P63/mmc V2AlC(0001) on Fm-3m PbS(100), fit 3
functional: r2SCAN+rVV10 with HSE06 band edges
remark: this method failed a lab check: a barrier's change between two metals on one substrate
barrier height ΦBp: 0.0989 eV

ditungsten boride (W2B) [I4/mcm]
functional: r²SCAN
incompressibility: 348 GPa

P4/nmm AgLaOS(102) on F-43m InP(110)
functional: r2SCAN+rVV10 with HSE06 band edges
valence band offset ΔEv (positive if lower in InP): -0.609 eV
conduction band offset ΔEc (positive if lower in InP): 0.403 eV

titanium nitride contact on aluminum antimonide (001)
functional: r2SCAN with HSE06 band edges
remark: this method failed a lab check: a barrier's change between two contacts on one III–V crystal; this method failed a lab check: a barrier's change between two nitrides or other such compounds on Si or Ge
barrier height ΦBn: 0.642 eV
barrier height ΦBp: 0.929 eV

α-FeSi2 contact on cadmium selenide (0001)
functional: r²SCAN
interfacial energy: 1.59 J m⁻²

Pb(111) on YOF(0001) (rhombohedral oxyfluoride structure)
functional: r2SCAN+rVV10 with HSE06 band edges
barrier height ΦBn: 2.86 eV

tin(100)/AuSn(10-10) interface
functional: r2SCAN+rVV10
work of separation per unit area: 1.03 J m⁻²
shortest interfacial contact distance: 2.91 Å
work function difference (Sn minus AuSn): -0.208 eV

Pm-3m HoRh(110) on Cmc21 ZrGeTe4(010)
functional: r2SCAN+rVV10 with HSE06 band edges
remark: this method failed a lab check: a barrier's change between two metals on one substrate; 4f levels left out
barrier height ΦBn: 0.166 eV
barrier height ΦBp: 0.472 eV

Sn(100) on La2SiO5(−101) (X1 oxyorthosilicate structure)
functional: r2SCAN+rVV10 with HSE06 band edges
barrier height ΦBn: 2.86 eV

rhenium contact on InAlAs2(001)
functional: r²SCAN
interfacial energy: 1.48 J m⁻²

P63/mmc BN(0001) on R-3m Sr3P2O8(0001)
functional: r2SCAN+rVV10
work of separation per unit area: 0.383 J m⁻²
shortest interfacial contact distance: 2.96 Å
interfacial dipole energy: 0.146 eV

hexagonal copper aluminum oxide (11-20)/manganese titanate (01-12) interface
functional: r2SCAN+rVV10
work of separation per unit area: 1.78 J m⁻²
shortest interfacial contact distance: 1.78 Å
interfacial dipole energy: 0.0681 eV